Computed values

10-cation-layer free-standing (11-20) slab of hexagonal wurtzite AlN (P63mc), NH3 adsorbed on both faces, 1 per 27 Å² on each
functional: r²SCAN+rVV10
remark: not checked against measurements
σ_surf along the 4.97 Å cell vector (tension-positive convention): -0.99 N/m
surface stress perpendicular to the 4.97 Å cell edge (tensile positive): -1.14 N/m
absolute value of the shear surface stress τ_xy with x parallel to the 4.97 Å lattice vector: 0.00 N/m